| formula | case | theory | remark | surface stress component parallel to the 2.88 Å lattice vector (positive = tensile) [N/m] | in-plane surface stress normal to the 2.88 Å lattice vector (positive = tensile) [N/m] | magnitude of the surface shear stress along the 2.88 Å cell edge [N/m] |
|---|---|---|---|---|---|---|
| a free-standing (100) film of 6 cation layers cut from rutile (P42/mnm) GeO2 | bare | r2SCAN+rVV10 | not checked against measurements | 6.09 | -0.75 | 0.00 |